Formula, Case, Theory, Minimum adsorbate–surface Al–Ni distance [Å], d_min(Al_ads-Al_surf) [Å], r(Al–C) within the adsorbate [Å], r(C–H) within the adsorbate [Å]
"Al(CH3) adsorbed on the Cl-precovered (7.5 nm⁻²), Al/Ni-terminated NiAl(110) surface", 0.94 nm² of surface per periodic cell, rev-vdW-DF2, 2.37, 3.13, 1.96, 1.10